Relaxed structures from a DFT study of these cases:
- an O vacancy with added 2 H near the interface of monoclinic HfO2(001) on amorphous SiO2
- an O vacancy near the interface of monoclinic HfO2(001) on amorphous SiO2

They can include metastable forms and reference structures, such as a clean host or a free molecule. Learned potentials proposed many of the starting structures, and made any amorphous part.

A periodic cell (H2Hf50O177Si39, charge +1, net moment 1 μB), relaxed in r2SCAN:
268
Lattice="11.4649 0 0 0.1224 11.5557 0 0 0 26.6217" pbc="T T T"
O 0.535 4.092 0.04
O 10.487 1.849 0.09
O 2.887 8.655 0.086
O 7.94 8.854 0.107
O 3.445 11.328 0.083
O 1.185 6.74 0.206
O 6.134 4.171 0.291
O 2.776 2.304 0.503
O 9.651 5.303 0.539
O 0.591 9.32 0.51
O 7.451 0.262 0.619
O 5.473 7.018 0.742
Hf 5.677 11.414 0.665
Hf 3.561 6.792 0.925
Hf 9.996 9.03 0.965
Hf 0.776 2.249 1.206
Hf 7.746 4.511 1.222
Hf 9.123 0.804 1.388
Hf 4.714 3.202 1.37
Hf 2.406 10.112 1.54
Hf 0.136 5.597 1.574
O 3.604 4.917 1.743
Hf 6.826 8.007 1.669
O 1.187 0.328 1.769
O 8.298 2.705 1.793
O 5.847 9.741 1.879
O 10.634 7.371 1.998
O 5.472 1.466 2.357
O 10.13 10.708 2.395
O 0.914 3.787 2.534
O 7.752 6.181 2.458
O 3.289 8.368 2.562
O 10.812 1.768 2.731
O 8.615 8.688 2.718
O 6.293 4.045 2.814
O 1.668 6.29 2.827
O 3.855 10.985 2.772
O 3.54 2.87 3.222
O 10.341 5.141 3.242
O 8.147 0.581 3.284
O 1.249 9.756 3.272
O 5.889 7.598 3.49
Hf 0.212 0.02 3.639
Hf 7.146 2.316 3.667
Hf 2.623 4.639 3.683
Hf 9.499 6.989 3.7
Hf 4.834 9.367 3.734
Hf 3.979 1.072 4.011
Hf 10.863 3.372 4.14
Hf 1.773 7.952 4.118
Hf 8.667 10.319 4.084
Hf 6.323 5.708 4.159
O 1.938 0.807 4.403
O 6.652 10.055 4.446
O 8.855 3.076 4.485
O 4.324 5.413 4.471
O 11.227 7.589 4.56
O 5.87 1.333 5.027
O 10.549 10.568 5.045
O 1.313 3.659 5.096
O 8.225 5.946 5.116
O 3.648 8.27 5.157
O 11.149 1.487 5.332
O 4.369 10.746 5.343
O 6.601 3.801 5.386
O 2.066 6.103 5.413
O 8.945 8.405 5.371
O 3.6 2.07 5.897
O 1.364 8.995 5.926
O 8.282 11.296 5.934
O 10.503 4.385 5.973
O 5.962 6.615 6.049
Hf 1.597 1.756 6.264
Hf 8.485 4.073 6.333
Hf 10.848 8.651 6.328
Hf 6.279 10.978 6.282
Hf 3.933 6.39 6.357
Hf 9.9 0.439 6.691
Hf 5.326 2.761 6.694
Hf 3.102 9.688 6.733
Hf 0.78 5.091 6.768
Hf 7.707 7.361 6.777
O 2.132 11.476 7.049
O 8.922 2.231 7.085
O 4.385 4.56 7.133
O 6.706 9.134 7.093
O 11.313 6.879 7.216
O 6.212 1.071 7.648
O 1.668 3.376 7.71
O 10.884 10.305 7.654
O 8.585 5.667 7.772
O 3.998 7.989 7.764
O 0.099 1.329 7.946
O 4.781 10.549 7.928
O 7.017 3.647 8.018
O 2.458 5.949 8.032
O 9.353 8.22 8.034
O 8.844 0.121 8.53
O 4.278 2.451 8.535
O 2.014 9.345 8.527
O 11.197 4.755 8.633
O 6.66 7.037 8.69
Hf 7.908 1.892 8.891
Hf 3.354 4.238 8.934
Hf 5.666 8.822 8.922
Hf 1.063 11.146 8.888
Hf 10.245 6.547 9.048
Hf 4.694 0.619 9.269
Hf 0.195 2.919 9.329
Hf 7.119 5.219 9.426
Hf 2.493 7.593 9.428
Hf 9.391 9.864 9.353
O 2.684 0.3 9.678
O 9.651 2.605 9.729
O 7.391 9.541 9.713
O 5.113 4.898 9.884
O 0.531 7.151 9.903
O 6.572 0.856 10.226
O 11.259 10.152 10.234
O 2.05 3.223 10.311
O 8.966 5.454 10.416
O 4.435 7.738 10.395
O 5.114 10.242 10.498
O 0.418 1.051 10.573
O 7.354 3.299 10.611
O 2.846 5.623 10.609
O 9.694 7.957 10.744
O 4.324 1.625 11.093
O 2.105 8.836 11.129
O 8.939 10.977 11.111
O 11.292 3.967 11.284
Hf 2.289 1.218 11.529
Hf 9.27 3.639 11.516
Hf 4.733 5.956 11.619
O 6.724 6.131 11.557
Hf 7.037 10.463 11.574
Hf 0.119 8.301 11.7
Hf 6.129 2.151 11.819
Hf 10.548 0.026 11.908
Hf 1.633 4.616 11.92
Hf 3.844 9.491 11.903
Hf 8.414 7.075 12.327
O 7.514 8.768 12.385
O 2.97 11.153 12.365
O 5.078 3.828 12.58
O 1.43 6.818 12.555
O 10.957 9.836 12.739
O 7.171 0.66 12.82
O 2.535 2.92 12.839
O 3.99 7.719 12.988
O 7.814 2.914 13.15
O 5.434 10.487 13.067
O 0.618 0.706 13.199
O 9.355 4.823 13.163
O 3.279 5.389 13.243
O 10.493 7.007 13.151
O 4.736 1.548 13.638
Si 4 3.065 13.564
Si 2.704 6.885 13.562
Si 8.546 1.281 13.652
H 7.863 3.632 13.8
O 0.485 4.758 13.785
Si 10.483 5.609 14.002
O 1.584 9.817 14.257
Si 5.144 11.55 14.258
O 8.165 6.875 14.351
H 0.703 4.211 14.549
Si 0.836 11.293 14.492
O 2.277 7.384 15.041
O 3.813 3.496 15.068
O 3.951 10.915 15.105
O 10.844 11.018 15.169
O 8.227 1.594 15.28
O 6.151 0.188 15.373
Si 1.575 8.775 15.52
O 8.945 9.123 15.508
O 10.424 5.33 15.594
O 1.597 0.432 15.684
Si 8.242 7.665 15.747
O 11.487 8.565 15.893
Si 10.345 9.731 16.021
Si 6.904 1.34 16.21
O 5.997 2.709 16.34
Si 2.915 11.079 16.321
O 6.773 7.821 16.374
Si 4.603 3.546 16.476
O 2.374 9.577 16.692
O 4.781 5.125 16.755
O 9.067 6.927 16.969
Si 10.266 5.867 17.134
O 3.554 2.925 17.521
O 10.217 10.189 17.543
O 3.439 0.273 17.582
O 0.196 6.545 17.575
O 4.593 7.679 17.639
O 7.16 0.772 17.704
Si 6.105 8.288 17.762
O 6.343 9.873 17.849
Si 4.232 6.117 17.924
O 2.652 5.962 18.138
O 10.007 4.712 18.27
Si 3.094 1.649 18.384
O 1.513 1.676 18.679
Si 7.022 11.063 18.716
Si 1.238 6.354 18.796
O 6.695 7.66 19.15
Si 10.058 10.549 19.095
O 5.033 5.622 19.235
O 10.753 0.348 19.407
O 8.462 10.689 19.381
O 1.352 7.715 19.632
O 3.981 1.707 19.712
Si 10.731 4.372 19.725
O 0.68 5.165 19.737
Si 0.39 1.443 19.833
O 5.928 11.34 19.871
O 11.025 2.813 19.967
Si 6.187 6.409 20.043
O 10.748 9.37 19.973
O 7.438 5.446 20.331
Si 0.744 8.909 20.514
O 1.831 10.121 20.462
Si 4.83 0.762 20.703
O 9.837 4.845 20.987
O 1.185 0.994 21.194
O 5.866 1.692 21.509
O 5.495 6.809 21.463
Si 8.356 5 21.587
Si 2.201 11.236 21.597
O 3.807 11.541 21.583
O 5.241 4.182 21.965
O 0.581 8.456 22.063
O 7.767 3.578 22.16
Si 6.262 2.987 22.368
Si 5.047 5.688 22.546
O 8.31 6.174 22.727
O 1.708 10.613 23.032
O 3.55 5.821 23.077
Si 0.75 9.327 23.414
O 6.058 2.474 23.9
O 5.998 5.815 23.852
O 10.773 9.799 23.95
Si 7.386 6.591 24.012
O 10.129 0.698 24.315
O 1.697 4.71 24.346
O 7.109 8.156 24.263
O 11.245 2.986 24.401
Si 3.216 5.184 24.539
O 8.277 10.41 24.489
O 3.525 1.43 24.576
O 1.341 8.4 24.597
O 10.689 5.497 24.754
Si 9.806 10.764 24.791
Si 4.801 2.433 24.89
O 4.125 3.89 24.923
Si 0.327 4.365 25.051
Si 11.088 1.613 25.191
O 8.124 6.018 25.348
Si 7.271 9.414 25.288
O 1.12 1.069 25.666
O 3.46 6.235 25.686
O 5.938 10.203 25.709
Si 9.679 6.213 25.785
Si 2.754 1.096 25.966
O 10.136 7.724 26.005
Si 1.386 8.224 26.193
O 5.21 1.833 26.363
O 9.973 10.774 26.412

A periodic cell (H2Hf50O177Si39, charge +1, net moment 1 μB), relaxed in r2SCAN:
268
Lattice="11.4649 0 0 0.1224 11.5557 0 0 0 26.6217" pbc="T T T"
O 0.533 4.09 0.049
O 10.494 1.849 0.099
O 2.9 8.651 0.097
O 7.952 8.843 0.101
O 3.454 11.331 0.08
O 1.19 6.741 0.22
O 6.168 4.165 0.293
O 2.793 2.308 0.503
O 9.661 5.318 0.528
O 0.606 9.326 0.517
O 7.466 0.27 0.61
Hf 5.697 11.414 0.651
O 5.481 7.021 0.753
Hf 3.57 6.793 0.953
Hf 10.011 9.032 0.968
Hf 0.79 2.254 1.208
Hf 7.773 4.514 1.23
Hf 9.137 0.803 1.389
Hf 4.737 3.2 1.358
Hf 2.425 10.118 1.541
Hf 0.147 5.598 1.576
Hf 6.842 8.01 1.666
O 1.206 0.334 1.769
O 8.326 2.711 1.804
O 3.635 4.912 1.754
O 5.872 9.751 1.882
O 10.654 7.376 2.005
O 5.492 1.472 2.35
O 10.15 10.714 2.401
O 0.934 3.795 2.536
O 7.771 6.19 2.458
O 3.312 8.38 2.572
O 10.833 1.774 2.737
O 8.634 8.695 2.721
O 6.319 4.051 2.821
O 1.7 6.296 2.819
O 3.874 10.993 2.773
O 3.563 2.874 3.22
O 10.348 5.142 3.235
O 8.158 0.583 3.278
O 1.266 9.763 3.27
O 5.908 7.607 3.491
Hf 0.239 0.03 3.641
Hf 7.173 2.325 3.67
Hf 2.652 4.643 3.68
Hf 9.521 6.998 3.703
Hf 4.861 9.38 3.734
Hf 4.005 1.081 4.008
Hf 10.886 3.381 4.141
Hf 1.798 7.96 4.115
Hf 8.698 10.33 4.084
Hf 6.347 5.719 4.158
O 1.964 0.821 4.402
O 8.88 3.072 4.504
O 4.349 5.422 4.476
O 6.684 10.055 4.456
O 11.253 7.586 4.569
O 5.894 1.349 5.026
O 10.576 10.581 5.047
O 1.335 3.673 5.092
O 8.246 5.962 5.113
O 3.675 8.282 5.159
O 11.176 1.502 5.336
O 4.401 10.759 5.342
O 6.631 3.821 5.396
O 2.093 6.12 5.409
O 8.977 8.422 5.381
O 3.628 2.089 5.897
O 1.393 9.014 5.914
O 8.313 11.337 5.922
O 10.528 4.424 5.959
O 5.987 6.645 6.046
Hf 1.625 1.773 6.262
Hf 8.514 4.097 6.337
Hf 10.883 8.671 6.329
Hf 6.316 10.995 6.275
Hf 3.959 6.411 6.356
Hf 9.933 0.454 6.696
Hf 5.348 2.787 6.695
Hf 3.13 9.7 6.727
Hf 0.805 5.116 6.758
Hf 7.729 7.383 6.777
O 2.162 11.486 7.035
O 8.998 2.272 7.124
O 4.416 4.586 7.133
O 6.759 9.169 7.118
O 11.364 6.918 7.245
O 6.254 1.094 7.645
O 10.916 10.323 7.648
O 1.691 3.408 7.694
O 8.608 5.703 7.762
O 4.031 8.01 7.771
O 0.14 1.336 7.948
O 4.822 10.567 7.923
O 7.061 3.668 8.026
O 2.479 5.978 8.026
O 9.383 8.238 8.058
O 8.852 0.121 8.524
O 4.321 2.478 8.536
O 2.03 9.354 8.506
O 11.201 4.781 8.613
O 6.679 7.068 8.684
Hf 7.954 1.917 8.898
Hf 3.385 4.276 8.942
Hf 5.692 8.852 8.936
Hf 1.11 11.155 8.877
Hf 10.293 6.587 9.065
Hf 4.778 0.639 9.24
Hf 0.24 2.959 9.314
Hf 7.155 5.26 9.422
Hf 2.531 7.606 9.438
Hf 9.408 9.874 9.361
O 2.761 0.319 9.634
O 9.709 2.476 9.829
O 7.409 9.554 9.767
O 5.151 4.921 9.882
O 0.553 7.21 9.975
O 6.634 0.886 10.236
O 11.249 10.242 10.22
O 2.096 3.248 10.275
O 9.02 5.473 10.367
O 4.454 7.782 10.401
O 5.123 10.281 10.518
O 0.527 1.119 10.563
O 7.417 3.338 10.618
O 2.875 5.675 10.589
O 9.756 8.041 10.806
O 4.408 1.652 11.065
O 2.122 8.93 11.083
O 8.962 11.015 11.144
O 11.324 3.976 11.196
Hf 2.427 1.307 11.427
Hf 9.331 3.724 11.52
O 6.772 6.193 11.526
Hf 4.762 6.009 11.591
Hf 7.047 10.494 11.612
Hf 10.484 0.326 11.742
Hf 0.19 8.393 11.738
Hf 6.191 2.208 11.826
Hf 3.815 9.579 11.934
Hf 1.618 4.675 11.982
Hf 8.441 7.112 12.411
O 2.845 11.224 12.389
O 1.5 6.921 12.523
O 7.583 8.849 12.467
O 5.133 3.863 12.565
O 11.354 10.273 12.702
O 7.209 0.726 12.848
O 2.586 2.946 12.812
O 3.998 7.815 13.012
O 5.422 10.582 13.044
O 9.42 5.003 13.079
O 7.883 3.001 13.179
O 3.363 5.442 13.182
O 10.527 7.188 13.235
O 0.454 0.88 13.337
O 4.758 1.609 13.629
Si 4.035 3.136 13.556
O 0.526 4.837 13.616
Si 2.751 6.907 13.565
Si 8.545 1.365 13.712
H 7.894 3.725 13.824
Si 10.655 5.661 13.949
H 0.506 1.623 13.953
O 1.538 9.446 14.146
Si 0.587 10.875 14.193
Si 4.979 0.058 14.256
O 8.009 6.831 14.355
O 10.645 10.682 15.025
O 3.854 10.96 14.99
O 3.859 3.575 15.054
O 2.321 7.187 15.099
O 8.161 1.627 15.322
O 1.324 0.072 15.449
O 6.077 0.208 15.404
O 10.477 5.397 15.538
Si 1.585 8.57 15.536
Si 8.101 7.458 15.832
O 8.907 8.867 15.755
O 11.513 8.407 15.976
Si 10.324 9.527 16.096
Si 2.747 10.994 16.157
Si 6.843 1.344 16.257
O 5.931 2.699 16.43
O 6.627 7.717 16.406
Si 4.54 3.552 16.516
O 2.422 9.455 16.602
O 4.731 5.111 16.868
O 8.81 6.555 17.003
Si 10.179 5.708 17.109
O 3.186 0.274 17.401
O 3.424 2.903 17.473
O 10.327 10.156 17.561
O 7.13 0.731 17.724
O 11.419 6.545 17.723
O 4.45 7.684 17.666
Si 5.971 8.266 17.767
O 6.255 9.849 17.808
Si 4.084 6.125 17.964
O 2.493 5.951 18.062
O 10.027 4.463 18.174
Si 2.956 1.601 18.297
O 1.397 1.667 18.687
Si 6.988 10.994 18.697
Si 1.111 6.29 18.819
Si 10.043 10.467 19.106
O 6.559 7.673 19.169
O 4.813 5.694 19.341
O 8.432 10.565 19.312
O 10.688 0.275 19.481
O 3.92 1.549 19.57
Si 10.673 4.258 19.686
O 0.629 5.043 19.726
O 1.303 7.615 19.701
Si 0.324 1.381 19.875
O 5.938 11.274 19.892
O 10.705 9.287 20.003
O 10.939 2.727 20.078
Si 6.056 6.429 20.069
O 7.297 5.433 20.288
Si 0.703 8.836 20.546
O 1.791 10.049 20.471
Si 4.782 0.708 20.637
O 9.728 4.842 20.862
O 1.167 0.932 21.202
O 5.753 1.73 21.413
Si 8.267 4.986 21.505
O 5.465 6.844 21.528
Si 2.184 11.174 21.588
O 3.785 11.492 21.552
O 5.185 4.206 21.986
O 7.702 3.556 22.083
O 0.547 8.412 22.103
Si 6.195 2.98 22.311
Si 5.023 5.705 22.59
O 8.262 6.148 22.663
O 1.718 10.567 23.038
O 3.532 5.846 23.13
Si 0.75 9.297 23.434
O 6.031 2.426 23.836
O 5.994 5.812 23.882
Si 7.393 6.581 23.979
O 10.785 9.79 23.981
O 7.13 8.151 24.243
O 10.136 0.693 24.321
O 11.216 2.993 24.411
O 1.722 4.644 24.367
O 8.286 10.409 24.493
O 3.519 1.428 24.572
Si 3.223 5.163 24.572
O 1.353 8.376 24.613
O 10.733 5.521 24.752
Si 9.813 10.762 24.802
Si 4.808 2.415 24.869
O 4.161 3.883 24.933
Si 0.333 4.358 25.057
Si 11.087 1.616 25.197
O 8.163 6.019 25.3
Si 7.283 9.4 25.278
O 1.125 1.084 25.671
O 3.453 6.202 25.731
O 5.951 10.188 25.707
Si 9.701 6.226 25.77
Si 2.76 1.1 25.966
O 10.154 7.735 26.009
Si 1.398 8.221 26.207
O 5.23 1.825 26.343
O 9.979 10.778 26.424

A periodic cell (H2Hf50O177Si39, charge +1, net moment 1 μB), relaxed in r2SCAN:
268
Lattice="11.4649 0 0 0.1224 11.5557 0 0 0 26.6217" pbc="T T T"
O 10.502 1.842 0.099
O 0.523 4.088 0.052
O 2.904 8.649 0.099
O 7.954 8.837 0.089
O 3.46 11.334 0.074
O 1.189 6.741 0.222
O 6.191 4.168 0.285
O 2.804 2.31 0.502
O 9.659 5.333 0.502
O 0.613 9.328 0.517
O 7.477 0.267 0.612
Hf 5.707 11.415 0.648
O 5.477 7.019 0.767
Hf 3.564 6.793 0.971
Hf 10.017 9.035 0.965
Hf 0.8 2.255 1.204
Hf 7.792 4.515 1.227
Hf 9.148 0.802 1.389
Hf 4.757 3.206 1.355
Hf 2.435 10.123 1.538
Hf 0.149 5.599 1.57
O 3.643 4.905 1.748
Hf 6.848 8.012 1.659
O 1.213 0.334 1.763
O 8.341 2.711 1.802
O 5.88 9.753 1.876
O 10.66 7.379 2
O 5.508 1.477 2.352
O 10.162 10.716 2.402
O 0.945 3.799 2.532
O 7.78 6.196 2.451
O 3.323 8.389 2.572
O 10.845 1.776 2.733
O 8.641 8.701 2.718
O 6.33 4.055 2.809
O 1.717 6.304 2.803
O 3.886 11 2.768
O 3.586 2.882 3.226
O 10.349 5.143 3.22
O 8.171 0.587 3.277
O 1.28 9.769 3.272
O 5.929 7.622 3.493
Hf 0.252 0.035 3.639
Hf 7.183 2.329 3.663
Hf 2.664 4.648 3.673
Hf 9.532 7.006 3.698
Hf 4.876 9.388 3.73
Hf 4.017 1.086 4.008
Hf 10.9 3.385 4.133
Hf 6.36 5.726 4.146
Hf 1.809 7.964 4.112
Hf 8.712 10.337 4.084
O 1.976 0.836 4.39
O 8.894 3.07 4.499
O 4.359 5.449 4.451
O 6.697 10.073 4.451
O 11.264 7.591 4.567
O 5.912 1.356 5.035
O 10.592 10.588 5.049
O 1.349 3.676 5.082
O 8.258 5.971 5.101
O 3.686 8.293 5.151
O 11.189 1.51 5.335
O 4.414 10.766 5.341
O 6.641 3.83 5.371
O 2.104 6.126 5.394
O 8.994 8.434 5.38
O 3.644 2.077 5.904
O 10.54 4.443 5.935
O 1.409 9.011 5.92
O 8.328 11.352 5.92
O 6.001 6.646 6.04
Hf 1.639 1.782 6.258
Hf 8.527 4.106 6.317
Hf 3.971 6.424 6.339
Hf 10.899 8.677 6.333
Hf 6.33 11.012 6.271
Hf 9.95 0.46 6.698
Hf 5.367 2.799 6.687
Hf 0.814 5.121 6.744
Hf 3.143 9.712 6.723
Hf 7.74 7.399 6.766
O 2.154 11.484 7.015
O 9.031 2.288 7.13
O 4.401 4.58 7.085
O 6.771 9.187 7.099
O 11.386 6.928 7.246
O 6.284 1.1 7.672
O 1.698 3.416 7.678
O 8.626 5.719 7.74
O 10.934 10.33 7.653
O 4.046 8.021 7.754
O 4.839 10.587 7.926
O 0.149 1.342 7.954
O 7.08 3.682 7.974
O 2.49 5.991 8.012
O 9.406 8.251 8.072
O 8.861 0.128 8.525
O 4.367 2.505 8.537
O 2.056 9.371 8.524
O 11.196 4.778 8.578
O 6.709 7.108 8.659
Hf 7.97 1.938 8.887
Hf 3.399 4.292 8.918
Hf 5.704 8.868 8.913
Hf 1.135 11.178 8.877
Hf 10.309 6.586 9.067
Hf 4.823 0.665 9.254
Hf 0.232 2.97 9.312
Hf 7.192 5.28 9.377
Hf 2.54 7.606 9.428
Hf 9.441 9.897 9.367
O 2.797 0.371 9.578
O 5.167 5.01 9.781
O 7.432 9.568 9.756
O 9.701 2.462 9.852
O 0.569 7.177 9.996
O 2.099 3.266 10.236
O 11.27 10.29 10.221
O 6.707 0.902 10.329
O 9.04 5.483 10.345
O 4.462 7.828 10.366
O 7.374 3.412 10.536
O 5.148 10.298 10.535
O 0.561 1.143 10.588
O 2.903 5.68 10.583
O 9.779 8.046 10.85
O 4.452 1.676 11.042
O 11.319 4.019 11.149
O 2.128 8.879 11.111
O 8.976 11.026 11.173
Hf 2.487 1.342 11.385
Hf 9.297 3.707 11.532
Hf 4.817 6.028 11.527
O 6.809 6.23 11.471
Hf 7.06 10.451 11.586
Hf 10.553 0.281 11.766
Hf 6.258 2.276 11.845
Hf 0.214 8.319 11.79
Hf 1.582 4.67 11.931
Hf 3.822 9.564 11.919
O 2.824 11.216 12.291
O 5.195 3.986 12.411
Hf 8.463 7.091 12.424
O 7.508 8.816 12.466
O 1.559 6.833 12.555
O 11.305 10.166 12.708
O 2.622 2.987 12.753
O 7.996 2.754 12.914
O 4.048 7.731 12.953
O 7.32 0.441 13.103
O 9.413 5.026 13.052
O 5.264 10.69 13.126
O 3.43 5.333 13.2
O 10.581 7.158 13.274
O 0.451 0.693 13.47
O 4.9 1.848 13.54
Si 4.038 3.429 13.469
O 0.523 4.766 13.601
Si 2.83 6.822 13.565
Si 8.699 1.461 13.746
H 6.951 0.076 13.949
Si 10.665 5.607 13.946
H 0.48 1.428 14.093
O 1.547 9.353 14.107
Si 4.808 0.315 14.202
Si 0.466 10.681 14.254
O 8.02 6.863 14.357
O 3.431 0.216 14.963
O 3.892 3.634 15.024
O 10.521 10.289 15.003
O 2.481 7.15 15.101
O 6.001 0.269 15.312
O 8.12 1.677 15.311
O 10.512 5.364 15.539
Si 1.856 8.588 15.537
O 1.175 11.342 15.668
Si 8.116 7.225 15.919
Si 6.797 1.388 16.228
O 9.229 8.373 16.154
Si 2.685 11.123 16.165
O 0.454 8.491 16.309
Si 10.5 9.322 16.294
O 2.938 9.519 16.294
O 6.677 7.711 16.434
O 5.867 2.703 16.474
Si 4.476 3.553 16.517
O 4.641 5.093 16.942
O 8.555 6.036 16.961
Si 10.072 5.494 17.105
O 3.318 2.863 17.397
O 3 0.244 17.543
O 4.418 7.675 17.611
O 10.382 10.193 17.625
O 7.091 0.706 17.655
O 11.148 6.505 17.786
Si 5.937 8.254 17.751
O 6.212 9.841 17.784
O 2.35 6.052 17.979
Si 3.961 6.155 17.967
O 10.087 4.223 18.144
Si 2.864 1.643 18.345
Si 6.943 10.998 18.658
O 1.322 1.777 18.78
Si 0.958 6.316 18.774
O 6.471 7.675 19.178
Si 10.006 10.515 19.15
O 8.386 10.592 19.286
O 4.627 5.774 19.391
O 10.622 0.337 19.537
O 3.88 1.632 19.58
O 1.15 7.649 19.641
Si 10.657 4.219 19.7
O 0.595 5.042 19.704
O 5.883 11.319 19.83
Si 0.277 1.409 19.972
Si 5.938 6.44 20.073
O 10.624 9.356 20.101
O 10.919 2.75 20.283
O 7.16 5.409 20.252
O 1.749 10.036 20.47
Si 4.745 0.742 20.611
Si 0.631 8.849 20.562
O 9.637 4.908 20.749
O 1.142 0.904 21.258
O 5.726 1.735 21.409
Si 8.192 5.007 21.435
O 3.766 11.487 21.51
O 5.417 6.86 21.554
Si 2.174 11.146 21.591
O 7.678 3.569 22.042
O 5.155 4.21 22.005
O 0.538 8.384 22.11
Si 6.178 2.987 22.302
Si 4.998 5.71 22.613
O 8.208 6.173 22.59
O 1.745 10.524 23.044
O 3.512 5.846 23.161
Si 0.757 9.271 23.44
O 6.042 2.428 23.829
O 5.988 5.82 23.89
Si 7.387 6.596 23.941
O 10.799 9.785 23.984
O 7.123 8.164 24.222
O 10.148 0.687 24.316
O 11.188 3 24.414
O 1.739 4.588 24.387
O 8.297 10.408 24.487
O 3.534 1.433 24.57
Si 3.224 5.148 24.598
O 1.357 8.35 24.617
O 10.769 5.544 24.742
Si 9.824 10.758 24.8
Si 4.826 2.415 24.87
O 4.186 3.885 24.953
Si 0.333 4.353 25.058
Si 11.089 1.617 25.193
O 8.194 6.033 25.235
Si 7.287 9.402 25.267
O 1.134 1.1 25.661
Si 9.715 6.242 25.744
O 5.959 10.195 25.701
O 3.443 6.191 25.753
Si 2.769 1.106 25.962
O 10.165 7.749 25.999
Si 1.402 8.218 26.212
O 5.248 1.824 26.343
O 9.985 10.778 26.422
